Calculated properties

With LAK on r2SCAN geometries, we obtain for SiGe (F-43m) with Tl replacing 1.56% of the Si atoms (3.7×10²⁰ cm⁻³) (ordered alloy, periodically repeated neutral dopants, lattice constants fixed at the undoped r2SCAN values, no SOC) (remark: the same calculation in HSE06 missed its lab check) a hole optical mass from rigid-band filling of the pure host to the same carrier concentration of 0.314 mₑ and a bare plasma energy for the same number of holes in the rigid bands of the undoped host of 1.27 eV.
With TASK on r2SCAN geometries, we obtain for GaP (F-43m) with Be replacing 3.12% of the Ga atoms (7.7×10²⁰ cm⁻³) (periodically doped with neutral impurities, r2SCAN cell parameters from before doping, excluding SOC) (remark: the same calculation in HSE06 missed its lab check) a hole optical mass from rigid-band filling of the pure host to the same carrier concentration of 0.436 mₑ and a bare plasma energy for the same number of holes in the rigid bands of the undoped host of 1.56 eV.
Calculations on GaP (F-43m) with S replacing 1.56% of the P atoms (3.9×10²⁰ cm⁻³) (periodically doped with neutral impurities, r2SCAN cell parameters from before doping, excluding SOC) with TASK on r2SCAN geometries (remark: the same calculation in HSE06 missed its lab check) yield a Drude effective mass of the dopant-free host with as many conduction electrons, modelled with rigid bands of 0.356 mₑ and a bare plasma energy for the same number of electrons in the rigid bands of the undoped host of 1.22 eV.
Calculations on AlAs (F-43m) with Be replacing 3.12% of the Al atoms (6.8×10²⁰ cm⁻³) (periodically doped with neutral impurities, r2SCAN cell parameters from before doping, excluding SOC) with TASK on r2SCAN geometries (remark: the same calculation in HSE06 missed its lab check) yield a hole optical mass from rigid-band filling of the pure host to the same carrier concentration of 0.554 mₑ and a bare plasma energy for the same number of holes in the rigid bands of the undoped host of 1.30 eV.
Calculations on hydrogen-doped cubic-phase SrTiO₃ (Pm-3m) (H on 1.23% of O sites, 6.2×10²⁰ H atoms per cm³) (periodically doped with neutral impurities, r2SCAN cell parameters from before doping, excluding SOC) with r²SCAN (remark: the same calculation in HSE06 missed its lab check) yield a Drude effective mass of the dopant-free host with as many conduction electrons, modelled with rigid bands of 0.714 mₑ and a bare plasma energy for the same number of electrons in the rigid bands of the undoped host of 1.10 eV.
Calculations on Ti-doped 2H-MoSe₂ (P63/mmc) with 4.17% of Mo sites substituted (6.7×10²⁰ cm⁻³) (bulk layered material, ordered neutral dopants, lattice constants fixed at pristine r2SCAN+rVV10 values, SOC neglected) with LAK on r2SCAN+rVV10 geometries (remark: the same calculation in HSE06 missed its lab check) yield a hole optical mass from rigid-band filling of the pure host to the same carrier concentration of 0.990 mₑ and a bare plasma energy for the same number of holes in the rigid bands of the undoped host of 1.37 eV.
Calculations on AlSb (F-43m) with Se on 6.25% of the Sb sites (1.1×10²¹ cm⁻³) (periodic array of neutral dopants, at the undoped r2SCAN+rVV10 lattice, no spin-orbit coupling) with TASK on r2SCAN geometries (remark: the same calculation in HSE06 missed its lab check; the sampled k-points may miss some valleys) yield an optical mass of the pristine host at the same free-electron density with compensating jellium of 0.420 mₑ and an unscreened ħω_p (undoped host, same electron count, jellium background) of 1.88 eV.
With r²SCAN, we obtain for BP (F-43m) with Se replacing 1.56% of the P atoms (6.7×10²⁰ cm⁻³) (periodically doped with neutral impurities, r2SCAN cell parameters from before doping, excluding SOC) (remark: the same calculation in HSE06 missed its lab check) a Drude effective mass of the dopant-free host with as many conduction electrons, modelled with rigid bands of 0.376 mₑ and a bare plasma energy for the same number of electrons in the rigid bands of the undoped host of 1.57 eV.